- c-ZrO2 (110) slab in vacuum (Fm-3m, 5 cation layers), bare, held to its symmetry: r2SCAN+rVV10 (remark: not checked against measurements; keeps its phase only while its symmetry is held) cation layer 1 effective coordination number (layers numbered from the surface, mean of top and bottom) 5.8, cation layer 2 effective coordination number (layers numbered from the surface, mean of top and bottom) 7.8, cation layer 3 effective coordination number (layers numbered from the surface, mean of top and bottom) 8.0
- freestanding HfO2 membrane with (-111) faces and 5 cation layers, derived from the monoclinic P21/c polymorph, with 1 HCl taken up on each face per 44 Å² cell: r2SCAN+rVV10 (remark: not checked against measurements) cation layer 1 effective coordination number (layers numbered from the surface, mean of top and bottom) 6.3, cation layer 2 effective coordination number (layers numbered from the surface, mean of top and bottom) 6.8, cation layer 3 effective coordination number (layers numbered from the surface, mean of top and bottom) 6.8